[TASK] Gd₅Se₂O₁₀Br₃ (C2/m): largest spin moment on one atom = 6.751 μB
[PET-OMAD-S (machine-learned potential)] Ga4NP2As (Cm), (010) surface, 5.6 Å film: surface energy = 0.80 J/m²
[r²SCAN] Tl₂MgSiSe₄(100) slab (I4̄2m), 4.0 Å slab: electron affinity = 4.69 eV
[HSE06+D3(BJ)] TaHf₂Se₆ (R3̄), isolated sheet, 4 layers thick: work function = 4.95 eV
[MACE-MPA-0 (machine-learned potential)] BaCu2PdO4 (Ama2) (remark: doubtful: the cell and its end members may not have kept one structure): energy of mixing from BaCu3O4 and BaPd3O4 in the Pm-3n structure = -1.785 meV/atom
[r2SCAN+rVV10] Al₂Ru₄Sc₃Lu₃ (I4/mmm) (remark: doubtful: it includes the strain energy of another functional's geometry): formation energy = -0.56 eV per atom
[HISS] Ba2TiSe4, (100) film, about 7 Å thick (on the ordered crystal's own axes): calculated band gap = 0.62 eV
[sX-LDA] HgS (Pmmn): calculated band gap = 0.62 eV [experimental value: HgS (α (cinnabar, hexagonal), P3121): band gap 2.0 eV]
[LDA] CdZn2Te3 (Imm2), (010) surface, 19.7 Å film (remark: doubtful: it includes the strain energy of another functional's geometry): surface energy = 0.40 J/m²
[r²SCAN] Y₄N₂STe₂(010) slab (C2/m), 7.9 Å slab: electron affinity = 2.77 eV
[AM05] RhLa₂Se(112̄0) slab (R3̄m), 8.2 Å slab: work function = 2.62 eV
[MVS] AgPdCa₄ (P4/mmm), V_Pd⁰, supercell of 24 atoms: density of states within about 0.4 eV of the Fermi level = 0.603 states/eV per atom
[r²SCAN] TaWCr2 (P4/mmm), neutral Ta vacancy, 32-atom cell: density of states within about 0.4 eV of the Fermi level = 0.795 states/eV per atom
[r²SCAN] NiLi₂O₂, (0001) thin film, approximately 10 Å thick, with Na on the outermost Li sites: density of states within about 0.2 eV of the Fermi level = 0.373 states/eV per atom, spin polarisation near the Fermi level = 67.50 %, largest spin moment on one atom = 1.559 μB
[HSE06+D3] RhTeBr (C2/m), sheet, 2 layers: calculated band gap = 1.75 eV
[MS-PBEl] Nb2MoSe4Te2 (P3m1): density of states within about 0.4 eV of the Fermi level = 0.664 states/eV per atom, largest spin moment on one atom = 0.000 μB